DFT results

Within r²SCAN, an O atom (bonded to 1 In and 2 Ga; 2.71 Å from the defect) at interstitial H (charge -1; as a hydroxyl; nearest metals Zn at 2.3 Å, Ga at 2.3 Å, In at 2.5 Å, Ga at 2.8 Å and In at 2.8 Å) in a-InGaZnO4 model prepared by cooling at 3 K/ps (remark: such values missed their lab check; a learned potential made the glass; it may ionize in a larger cell; metals trap two of the electrons, and in HSE06 such forms are almost never as stable as charge +1) is found to have a nuclear quadrupole coupling constant C_Q of ¹⁷O of 5.66 MHz and an EFG tensor asymmetry of 0.46.